An O atom (bonded to 1 In and 2 Ga; 3.46 Å from the defect) at interstitial H (charge +1; as a hydroxyl; nearest metals Ga at 2.5 Å, Zn at 2.7 Å, In at 2.9 Å, Ga at 3.0 Å and In at 3.0 Å) in a-InGaZnO<sub>4</sub> (low density, 5.24 g/cc) was studied in r²SCAN (remark: such values missed their lab check; a learned potential made the glass), where its C_Q(¹⁷O) equals 5.67 MHz and its asymmetry parameter η of the electric field gradient tensor equals 0.23.